Calculated properties

compound, space group, case, functional, remark, result
monoclinic BaSrO4, #12, "superlattice, 1/1 stacking", DFT (r2SCAN), -, hole effective mass (harmonic mean over directions) 2.973 m₀
Ni2CuAuSn8, P4/mmm, 1 + 1 superlattice, optB88-vdW, doubtful: it includes the strain energy of another functional's geometry, formation energy from the elements 0.04 eV atom⁻¹